We ran LAK on r2SCAN geometries on ZnO (space group P63mc) doped with 1.2×10²¹ cm⁻³ B (2.78% of the Zn sublattice) (periodic array of neutral dopants, at the undoped r2SCAN lattice, no spin-orbit coupling) (remark: the same calculation in HSE06 missed its lab check) and found that its optical bandgap increase with EF raised rigidly in the undoped host bands to give the same electron count is 1.319 eV, its rigid-band conductivity effective mass of the pure host at the same free-electron density is 0.469 mₑ and its unscreened plasma energy of the undoped host in the rigid-band approximation at the same electron concentration is 1.86 eV.

When the gas-phase reaction e + GaHBr2 → GaHBr + Br⁺ + 2e is calculated with r2SCAN-D4//ωB97X-D3(BJ) (remark: not checked against measurements), the 0 K thermochemical threshold energy is 15.52 eV.

We ran PBE0-D3(BJ)//ωB97X-D3(BJ) on the gas-phase ion-pair formation e⁻ + Hf(SiH3)Cl3 → Hf(SiH3)Cl2⁺ + Cl⁻ + e⁻ (remark: not checked against measurements) and found that its 0 K thermochemical threshold energy is 9.15 eV.

When an In atom (bonded to 6 O; to 5 O without the defect; 3.34 Å from the defect) at an O vacancy (charge +2; the missing O was bonded to 2 In and 2 Zn; nearest metals Zn at 2.3 Å, In at 2.5 Å, Zn at 3.1 Å, Ga at 3.3 Å and In at 3.3 Å) in low-density amorphous InGaZnO4 (5.24 g/cm³) is calculated with LAK on r2SCAN geometries (remark: such values missed their lab check, which had only other elements; a learned potential made the glass), the nuclear quadrupole interaction constant C_Q(¹¹⁵In) is 304 MHz.

We ran r2SCAN+rVV10 on a C atom (in C3H9Si; bonded to 3 H and Si; one of 3 alike) of reacted SiMe3Cl (split into C3H9Si (on O) and Cl (with no bond to the surface)) on Ge(100)-(2×1) slab with one OH at the same end of every dimer in a row and one H at the opposite end (coverage 0.78 per nm²) (remark: other products may be lower) and found that its C-H bond distance is 1.09 Å, its C-Si bond distance is 1.85 Å and its height h above the top non-H atom of the adsorbate-free slab is 2.8 Å.

When HNMe2 adsorbed on Co(0001), with a full layer of H in fcc hollows (coverage 1.19 per nm², intact) is calculated with r2SCAN+rVV10 (remark: at best metastable, as a reacted form is lower in r2SCAN+rVV10), the shortest N-Co bond length between adsorbate and surface is 2.43 Å and the maximum change in C–N bond length upon adsorption is 0.011 Å.

When boron- and yttrium-codoped wurtzite AlN, with 16.7% and 16.7% of cation sites occupied, respectively (stress-free, one quasi-random Al32B8Y8N48 cell, single domain) is calculated with r2SCAN (remark: not checked against measurements), the piezoelectric coefficient e33 is 1.75 C/m2, the piezoelectric coefficient e31 is -0.47 C/m2, the piezoelectric coefficient e15 is -0.36 C/m2 and the effective piezoelectric stress coefficient e31,f of a clamped film is -1.15 C/m2.

When the gas-phase ion-pair formation e⁻ + CuCl(CNMe) → Cu(CNMe)⁺ + Cl⁻ + e⁻ (CNMe: methyl isocyanide) is calculated with B2GP-PLYP-D3(BJ)//ωB97X-D3(BJ) (remark: not checked against measurements), the 0 K thermochemical threshold energy is 7.21 eV.

When the H⁻ + CHI2⁺ ion-pair channel of gas-phase CH2I2 under electron impact is calculated with ωB97M-V//ωB97X-D3(BJ) (remark: not checked against measurements), the 0 K thermochemical threshold energy is 11.16 eV.

We ran HSE06-D3(BJ)//r2SCAN+rVV10 on the reaction GeH3* → GeH2* + H* (decomposition of an adsorbed fragment; the group's H moves to a surface Si atom that is three or more bonds from its site, and its Ge atom bonds to a surface Ge atom that is two bonds from its site) at the two atoms of one dimer (Si-GeH3 and Si-H) on otherwise clean Si(001)-2×1 with one Ge atom occupying the closest equivalent top site that is not bonded to the site (2.36 nm² cell) (remark: not checked against measurements; a bare dimer is flat rather than buckled in some state) and found that its reaction energy, E(products) − E(reactants) is -0.45 eV and its reaction energy to the product at the most stable site found is -0.97 eV.

When an O atom (bonded to 4 Zn; 3.06 Å from the defect) at an O vacancy holding one H (charge +1; as H on metal; the missing O was bonded to 4 Zn; nearest metals Zn at 1.7 Å, Zn at 2.1 Å, Zn at 2.8 Å, Zn at 3.2 Å and Zn at 3.6 Å) in a-GaZnO (Ga:Zn = 1:5) is calculated with HSE06 on r2SCAN geometries (remark: such values missed their lab check; a learned potential made the glass; includes a lasting rearrangement of the glass), the NQCC C_Q for ¹⁷O is -3.01 MHz.

We ran r2SCAN on interstitial Ru in BN (F-43m) and found that its net atomic charge of Ru from Bader analysis, defect charge state +2 is 0.58 e, its net atomic charge of Ru from Bader analysis, defect charge state +1 is 0.62 e, its net atomic charge of Ru from Bader analysis, defect charge state 0 is 0.64 e, its net atomic charge of Ru from Bader analysis, defect charge state -1 is 0.04 e and its net atomic charge of Ru from Bader analysis, defect charge state -2 is -0.13 e.